When LaRh2Si in Cmcm is calculated with r2SCAN, the elastic stiffness constant C44 is 49.5 GPa, the elastic stiffness constant C55 is 79.9 GPa and the elastic stiffness constant C66 is 39.5 GPa.